Simulation summary

According to r2SCAN+rVV10, a (211) slab of LaPd3S4 (Pm-3n) has a work function of 4.9 eV.